First-principles data

Zr2WAg (P4/mmm) by HSE06 (remark: doubtful: it includes the strain energy of another functional's geometry) → enthalpy of formation 0.0 eV/atom
BaMn$_2$Sn$_2$ (I4/mmm) by HSE06 → enthalpy of formation -0.5 eV/atom
Y$_6$RuO$_{12}$ (R$\bar{3}$) by PBEsol → enthalpy of formation -3.1 eV/atom
Zr$_5$C$_4$O (Immm) by PBEsol → enthalpy of formation -1.4 eV/atom
K$_2$NbCl$_2$Br$_4$ (C2/m) by MS-B86bl (remark: doubtful: it includes the strain energy of another functional's geometry) → enthalpy of formation -1.3 eV/atom
TiRu$_2$Al (P4/mmm) by PBEsol → enthalpy of formation -0.7 eV/atom
Fe$_2$PtMn$_3$Ni$_2$ (R3m) by PBEsol (remark: doubtful) → enthalpy of formation 0.1 eV/atom
Te$_7$O$_6$F$_{30}$ (R$\bar{3}$) by rVV10 → enthalpy of formation -1.8 eV/atom
ZrIrGa$_5$ (P4/mmm) by PBEsol → enthalpy of formation -0.5 eV/atom
WCu$_3$ (I4/mmm) by BEEF-vdW → enthalpy of formation 0.5 eV/atom
Cr$_2$FePtNi$_2$ (P4mm) by PBEsol → enthalpy of formation 0.0 eV/atom
SrPbBi$_4$O$_8$ (Cm) by LDA (remark: doubtful: it includes the strain energy of another functional's geometry) → enthalpy of formation -1.6 eV/atom
GePtO$_4$ (I4$_1$md) by SCAN (remark: doubtful: it includes the strain energy of another functional's geometry) → enthalpy of formation -1.3 eV/atom
InTlF$_6$ (P3) by PET-MAD-S 1.6 (machine-learned potential) (remark: doubtful: it relaxed to a cell whose proportions differ from the given one's by over 8%) → enthalpy of formation -2.4 eV/atom
PbSn$_2$ZnTe$_4$ (Pmm2) by mBEEF (remark: doubtful: it includes the strain energy of another functional's geometry) → enthalpy of formation -0.2 eV/atom
Cs$_2$PdMgBr$_6$ (I4/mmm) by r2SCAN → enthalpy of formation -1.5 eV/atom
C$_8$H$_4$N$_2$ (P2$_1$/c) by r²SCAN+D4 (remark: doubtful: it includes the strain energy of another functional's geometry) → enthalpy of formation 0.1 eV/atom
Ga$_6$Se$_3$S$_2$ (R$\bar{3}$m) by BEEF-vdW (remark: doubtful: it includes the strain energy of another functional's geometry) → enthalpy of formation -0.4 eV/atom
Ca$_5$MgIr$_2$O$_{12}$ (P1) by SevenNet-l3i5 (machine-learned potential) → enthalpy of formation -2.1 eV/atom
Mo$_3$Rh$_4$Co (Cmm2) by r2SCAN → enthalpy of formation 0.0 eV/atom
Cd$_2$HgSe$_3$ (I4/mmm) by PBEsol → enthalpy of formation -0.3 eV/atom
CuTe$_5$ (Cmmm) by r2SCAN → enthalpy of formation 0.0 eV/atom
lanthanum hexaboride (LaB$_6$) (Pm$\bar{3}$m) by HSE06 → enthalpy of formation -0.6 eV/atom; vs lab value: formation enthalpy = -400.4 kJ/mol, or -0.5928 eV/atom (298 K, solution calorimetry in Pt)
YTiPt$_2$ (P4/mmm) by PET-OMAD-S (machine-learned potential) → enthalpy of formation -1.0 eV/atom